Computed values

According to HSE06+D3(BJ), C5H5Cl3Ti in P21/m, No. 11 (at 1.5 GPa) (remark: doubtful) has a hole mass (harmonic mean over directions) of 3.346 m_e.
At the PBEsol level, ZrTiV3Pt in R3m shows a volume of 15 Å³ per atom.
At the PET-OMat-S (machine-learned potential) level, V3Cr2Al in P4/mmm shows a formation energy of -0.1 eV per atom.
At the r2SCAN+SOC level, Y5Sn3N8 in R-3m shows a calculated band gap of 0.0 eV.